DFT results

Formula & Space group & System & Functional & Remark & Result \\
\hline
MoSSe & - & two-dimensional structure & PBE & doubtful & CBM depth below vacuum 3.54 eV \\
ordered Ga$_{0.8}$Al$_{0.2}$As & I$\bar{4}$ & - & PBEsol & - & direction-averaged hole mass m$_{h}$ (harmonic mean) 0.086 m₀ \\
Sn2TeSe & P4/mmm & - & r2SCAN+rVV10 & - & volume per atom 29.4 Å3/atom \\
SnSSe & - & two-dimensional structure, in-plane uniaxial ε = +2.25%, ⊥ shortest lattice translation & MS2 & - & effective mass of electrons 0.37 m₀ \\
rhenium nitride tetrachloride & I4 & under uniaxial strain of +1.6% in the [001] direction & HSE06@PBE & - & theoretical E$_{g}$^dir 2.293 eV \\
ReMo$_{2}$WS$_{8}$ & P$\bar{6}$m2 & - & PBE+D3(BJ) & - & DOS within ~0.4 eV of E$_{F}$ 0.254 states/eV per atom \\
Ga2PAs & P3m1 & - & r2SCAN+rVV10 & - & direction-averaged hole mass m$_{h}$ (harmonic mean) 0.187 m₀ \\
AlMgZr$_{4}$C$_{2}$ & P$\bar{6}$m2 & - & PET-OMat-S (machine-learned potential) & without LO-TO splitting & maximum zone-center phonon frequency (no LO-TO splitting) 559 cm^-1 \\